Formula, Symmetry, Method, Remark, Result
C16H12CdN10S2, "P-1, No. 2", r2SCAN+rVV10, -, hull distance 259 meV atom⁻¹; cohesive energy of the solid 4.99 eV per atom; volumetric mass density 1.85 g cm⁻³
Ag1 Br6 K1 Mn1, "P312, No. 149", HSE06, -, calculated band gap 0.6 eV
Ag1 Al2, "P3m1, No. 156", r2SCAN, -, ωp 6.34 eV; r.m.s. Fermi speed 9.55 ×10⁵ m/s; bulk resistivity × electron mean free path 12.4 ×10⁻¹⁶ Ω m²; lowest free-carrier plasma energy 5.58 eV; largest principal plasma frequency 6.69 eV; figure of merit ρλ along the optimal transport axis 11.3 ×10⁻¹⁶ Ω m²
Co1 Ir3, "Pmm2, No. 25", r2SCAN, -, absorptive part of the interband relative permittivity at 0.5 eV 93; absorptive part of the interband relative permittivity at 0.75 eV 81; absorptive part of the interband relative permittivity at 1 eV 65; absorptive part of the interband relative permittivity at 1.25 eV 50; absorptive part of the interband relative permittivity at 1.5 eV 45; absorptive part of the interband relative permittivity at 2 eV 42
Ba1 Br6 La1 Na1, "P-31c, No. 163", r2SCAN+rVV10, -, electric field gradient Vzz at Na -0.029 ×10²¹ V/m²; Na quadrupolar asymmetry parameter ηQ 0.00; absolute value of eQV_zz/h at the sodium nucleus 0.072 MHz; maximum sodium nuclear quadrupole resonance (NQR) frequency 0.036 MHz; electric field gradient Vzz at Ba 1.34 ×10²¹ V/m²; Ba quadrupolar asymmetry parameter ηQ 0.00
Rb2MnZr2Se6, C2/m, r2SCAN+rVV10, -, hull distance 0.0 meV atom⁻¹; cohesive energy of the solid 4.50 eV per atom; volumetric mass density 4.62 g cm⁻³
Al3 C3 Er1, "P63/mmc, No. 194", r2SCAN, -, volume per atom 12 Å³/atom
Y4Co2Ga5, P2/m, r2SCAN, -, distance between nearest cobalt atoms 2.35 Å; shortest Co–Ga bond length 2.66 Å; distance between nearest gallium atoms 2.69 Å; shortest Y–Co bond length 2.83 Å
Br4 Ca1 Fr2, "I4/mmm, No. 139", r2SCAN + spin-orbit coupling, -, energy separation of the spin-split valence bands 0.00 meV; valence-band spin-splitting coefficient α 0.00 eV Å; CB spin splitting 0.00 meV; coefficient α of the linear-in-k spin splitting in the conduction band 0.00 eV Å
Ba3ZrF10, Cmcm, r2SCAN, -, density-of-states mass of conduction electrons 11 m_e; NC (300 K) 9.6e+20 per cm³; ΔE to next CB 0.00 eV; valence-band hole effective mass 14 m_e; DOS effective mass m*_DOS (holes) 12 m_e; effective valence band density of states (300 K) 1.1e+21 per cm³
Au1 Co1 Sb2, "P-3m1, No. 164", r2SCAN, -, ωp 5.34 eV; r.m.s. Fermi speed 6.59 ×10⁵ m/s; bulk resistivity × electron mean free path 12.0 ×10⁻¹⁶ Ω m²; lowest free-carrier plasma energy 4.12 eV; largest principal plasma frequency 5.86 eV; figure of merit ρλ along the optimal transport axis 9.99 ×10⁻¹⁶ Ω m²
SrPtPoO6, P312, r2SCAN shifted to the HSE06 gap, -, "calculated absorption threshold measured from the band-gap energy 0.42 eV; direct-transition absorption onset at α = 10 × 10⁴ cm⁻¹ 2.74 eV; direct optical absorption coefficient α at λ = 589 nm 0.00 per μm; ideal solar cell efficiency η (thickness L = 0.5 μm, direct absorption) 6.8 %"
CaY4Pt5, P4/mmm, r2SCAN, -, bulk modulus K 104 GPa
SrCa2Mg9, R-3m, r2SCAN, "metallic, and in good metals electrons carry most of the heat", "K/G 1.44; longitudinal wave velocity 5.66 km/s; transverse wave speed cT 3.39 km/s; average elastic wave velocity vm 3.75 km/s; ΘD 368 K; κL,min 0.75 W m-1 K-1"
Br6 Cd1 Pd1 Rb1, "C2, No. 5", r2SCAN+rVV10, -, density-of-states mass of conduction electrons 10 m_e; NC (300 K) 8.3e+20 per cm³; energy of the next same-spin conduction band above the lowest conduction band 0.02 eV; valence-band hole effective mass 27 m_e; DOS effective mass m*_DOS (holes) 10 m_e; effective valence band density of states (300 K) 8e+20 per cm³
Ce1 Cs2 F6 Rb1, "P21/c, No. 14", r2SCAN+U, -, ΔHf -3.5 eV per atom